DFT results

| compound | space group | system | theory | result |
|---|---|---|---|---|
| Fe2Co7Pt3 | Cm | -1% biaxial strain in the (001) plane | HSE | density of states within about 0.4 eV of the Fermi level 0.324 states/eV per atom; spin polarisation near the Fermi level -35.36 %; largest spin moment on one atom 3.384 μB |
| MgNi2Ga | P42/mmc | - | HSE | density of states within about 0.4 eV of the Fermi level 0.386 states/eV per atom |
| C₃NbSi₂ | No. 156 | - | MS2 | density of states within about 0.4 eV of the Fermi level 0.216 states/eV per atom |
| W₂Zr | No. 194 | lattice parameters set to TiW₂ values | r²SCAN | density of states within about 0.4 eV of the Fermi level 0.504 states/eV per atom; shear modulus (Hill average) 102.2 GPa; Young's modulus (Hill average) 274.7 GPa; elastic constant C11 455.2 GPa; elastic constant C12 218.4 GPa; elastic constant C13 213.6 GPa |